| compound | space group | system | theory | calculated bandgap [eV] | measured |
|---|---|---|---|---|---|
| γ-VH2 | - | -1.5% (001) biaxial strain, out-of-plane dimension fixed | DFT-r2SCAN | 0.00 | - |
| TiPbO3 | P4mm, no. 99 | (001)-plane biaxial strain: +2.25% | r²SCAN0 | 3.88 | - |
| rock-salt CaSe | Fm-3m | - | PBE+D3(BJ) | 1.97 | band gap 3.85 eV (NaCl type, single crystal, 2 K, indirect, X conduction band to Gamma valence band) |
| ordered AlAs0.5Sb0.5 | P-4m2, no. 115 | under uniaxial strain of +2.4% in the [001] direction | SCAN | 0.98 | - |